Simulation summary

r2SCAN molecular dynamics predicts that the recoil ejection of Zn from the surface of reconstructed amorphous InGaZnO4 with OH, then OH replaced by Br at 3.4 per nm² (Zn given 13.34 eV along the outward surface normal, 3 Zn-O and 1 Zn-Br bonds to the rest of the surface, Δz = 1.80 Å below the highest atom, 1.16 nm² cell, 0 K, single run) (remark: a learned potential made the glass) has a local moment μ_Zn (within atomic spheres, t = 73.02 fs) of 0.23 μB, a local moment μ_Zn (within atomic spheres, t = 89.52 fs) of 0.34 μB, a local moment μ_Zn (within atomic spheres, t = 109.02 fs) of 0.33 μB, a local moment μ_Zn (within atomic spheres, t = 136.02 fs) of 0.22 μB, a local moment μ_Zn (within atomic spheres, t = 175.02 fs) of 0.17 μB and a local moment μ_Zn (within atomic spheres, t = 235.02 fs) of 0.09 μB.